{"compound": "parallel bilayer MoSi2N4 at the midpoint between the AbBcBbA BcCaCcB and AbBcBbA CaAbAaC stackings", "system": "P = 1 GPa along the layer normal, ABC notation starting at the bottom, uppercase for anion sites", "method": "optB86b-vdW", "remark": "not checked against measurements", "energy (enthalpy) relative to AbBcBbA BcCaCcB stacking [meV per unit cell]": 15.17, "van der Waals gap (distance between facing atomic planes) [Å]": 2.971}